Calculated properties

RPBE on rescaled r2SCAN geometries run on orthorhombic Ni₂Si (space group Pnma), V_Si–Cl complex, Cl adjacent to 9 Ni, relative to the defect-free crystal and gas-phase Cl₂, pure Si as reservoir for the removed Si (remark: not checked against measurements) finished: solution energy (without zero-point energy) = 3.80 eV, solution energy (with zero-point energy from r2SCAN) = 3.82 eV
DFT-r2SCAN run on orthorhombic NiSi (space group Pnma), chromium replacing silicon (Cr_Si) (remark: not checked against measurements) finished: solution energy (against bulk Cr and bulk Si) = 1.67 eV
optB86b-vdW on r2SCAN geometries run on hexagonal TaN (space group P6̄m2), manganese replacing tantalum (Mn_Ta), chemical-potential range limited by precipitation of the pure elements or by vacancies forming spontaneously, without other compounds as competing phases (remark: not checked against measurements) finished: solution energy (Ta-rich, Mn from bulk Mn) = 2.21 eV, solution energy (N-rich, Mn from bulk Mn) = -0.46 eV
RPBE on r2SCAN geometries run on NbN (space group P-6m2), interstitial Sb (remark: not checked against measurements; it pushes an atom of N off its site) finished: solution energy (against bulk Sb) = 12.69 eV
DD-PBE0 on r2SCAN geometries run on added Zn atom in a-Na₂Si₂O₅, net charge 0, mean of per-cell minimum-energy sites (remark: not checked against measurements; a learned potential made the glass) finished: solution energy (against a free Zn atom) = 0.30 eV
PBEsol on r2SCAN geometries run on cubic PtAl₂ (space group Fm3̄m), molybdenum replacing platinum (Mo_Pt), chemical-potential range limited by precipitation of the pure elements or by vacancies forming spontaneously, without other compounds as competing phases (remark: not checked against measurements) finished: solution energy (Pt-rich, Mo from bulk Mo) = 4.44 eV, solution energy (Al-rich, Mo from bulk Mo) = 1.84 eV
optB86b-vdW on r2SCAN geometries run on cubic AuAl₂ (space group Fm3̄m), scandium replacing gold (Sc_Au) (remark: not checked against measurements) finished: solution energy (against bulk Sc and bulk Au) = 2.96 eV
RPBE on r2SCAN geometries run on added Re atom in a-ZrB₂, relaxed from the largest voids, site-averaged (remark: not checked against measurements; a learned potential made the glass) finished: solution energy (against bulk Re) = 0.04 eV